First-principles data

monoclinic AlCu (C2/m, monoclinic) was studied in r2SCAN+D3(BJ) (remark: doubtful: it includes the strain energy of another functional's geometry), where its formation enthalpy equals -0.12 eV/atom. In experiments on AlCu (η2, C2/m), the formation enthalpy is -0.207 eV/atom.
Within r2SCAN+rVV10, orthorhombic MoReS2Te2 (Imm2, orthorhombic) is found to have a density of states within about 0.4 eV of the Fermi energy of 0.372 states/eV per atom.
Within DFT-PBEsol, the Ge(In) defect (site 1 of 2) in trigonal In2GaP3 (P3m1, trigonal) (in-plane biaxial strain of +0.5%, (0001) orientation (pseudocubic {111}), 1-in-8 substitution) is found to have an a-axis lattice constant of 4.073 Å, a unit-cell parameter c of 9.825 Å, a doped-site bond distance d_avg, averaged over the 4 nearest neighbours of 2.400 Å and a per-atom volume change ΔV/V0 of -0.906 %.
Within HSE06@PBE, a film with its surfaces parallel to the (11-20) planes of CaPbTe2 (approximately 9 Å thick, {110} in cubic notation) is found to have an EA of 2.97 eV.
The neutral v(Si) defect (next to 2 Hf, 4 Si and 2 Ti) in orthorhombic HfTi3Si8 (Amm2, orthorhombic) (supercell size: 36 atoms, reference: pure elements) was studied in DFT-PBEsol, where its defect formation energy equals 1.53 eV.
Within DFT-PBE, CdSnMoO6 (P312) is found to have an average high-frequency dielectric constant of 5.841, a mean long-wavelength refractive index of 2.417, a birefringence Δn (ne − no) of -0.373 and a lowest q = 0 optical phonon frequency ν_opt (minus sign if imaginary) of -33.78 1/cm.
Within DFT-PBE, a (10-10) slab of L11 PtCu (R-3m, rhombohedral) (3.9-Å-thick slab) is found to have a density of states within about 0.2 eV of the Fermi energy of 0.874 states/eV per atom.
PdPt7Ge4Si4 (Cm) was studied in DFT (LDA), where its density of states within about 0.4 eV of the Fermi energy equals 0.255 states/eV per atom and its alloy formation enthalpy from the Cm parent compounds Pd2GeSi and Pt2GeSi equals -10.11 meV atom⁻¹.
Within PET-OMat-S (machine-learned potential), the Cl(Te) defect in NiAs-type ZrTe (P63/mmc, hexagonal) (1 of 18 replaced) is found to have a ΔE_sub of 0.26 eV.
Within DFT-PBE, the S(N) defect in rhombohedral TiTaCN (R3m, rhombohedral) (1 of 7 replaced) is found to have a density of states within about 0.4 eV of the Fermi energy of 0.342 states/eV per atom.
Within DFT (r2SCAN), a (11-20) slab of trigonal VSiC2 (P3m1, trigonal) (6.3-Å-thick slab) (remark: doubtful: it includes the strain energy of another functional's geometry) is found to have a surface energy γ of 2.38 J/m2.
Within DFT-PBEsol, a (11-20) slab of rhombohedral B2NP (R3m, rhombohedral) (8.7-Å-thick slab) is found to have an ionization potential of 4.82 eV.
Within DFT (LDA), the (010) surface of TiNiS2 (Imm2) (5.6 Å film) is found to have a density of states within about 0.2 eV of the Fermi energy of 1.099 states/eV per atom.
Within DFT-PBE, CoCu (P-3m1) is found to have a density of states within about 0.4 eV of the Fermi energy of 0.766 states/eV per atom, a spin polarisation in the vicinity of the Fermi level of -56.30 % and a maximum local spin moment of 1.739 μ_B.
Within DFT (LDA), a (11-20) slab of rhombohedral CoNiSi4 (R-3m, rhombohedral) (3.7-Å-thick slab) is found to have a density of states within about 0.2 eV of the Fermi energy of 0.492 states/eV per atom.
bcc Na was studied in DFT (LDA) (remark: doubtful), where its density of states within about 0.4 eV of the Fermi energy equals 0.502 states/eV per atom.